Simulation summary

With one-shot HSE06 on r²SCAN+rVV10 orbitals and geometries, we obtain for a T-phase (P42/nmc) HfO2 (101) film with 6 layers of metal ions and vacuum on both sides (indexed on a 3.6 × 3.6 × 5.2 Å cell, with 2 H2O taken up on each face, doped with 1 Al for Hf and 1 interstitial H per 45 Å² cell, dopants in the outermost cation layer at the face with the lower vacuum level before doping) (remark: the same calculation in r2SCAN+rVV10 missed its lab check; the doped film is only metastable; the doped film is only metastable with the dopants in the middle) a dopant site energy relative to the mid-film position (negative = more stable) of -1.484 eV per Al.
Calculations on a free-standing (001) film of 6 cation layers cut from antipolar orthorhombic (Pbca) ZrO2 (indexed on a 10.1 × 5.3 × 5.1 Å cell, bare, doped with 2 Al for Zr and 1 O vacancy per 53 Å² cell, dopants in the second cation layer) with r²SCAN+rVV10 (remark: this method missed its lab check; includes a lasting rearrangement of the host; the doped film is only metastable with the dopants in the middle; includes a rearrangement of a face with the dopants in the middle) yield a dopant site energy relative to the mid-film position (negative = more stable) of -0.693 eV per Al.